1. Ba2VO3(PO4) (space group Cm): r2SCAN V quadrupolar coupling magnitude 4.01 MHz, highest NQR transition frequency for V 0.856 MHz, P-site Vzz 4.86 ×10²¹ V/m², EFG asymmetry (P) 0.10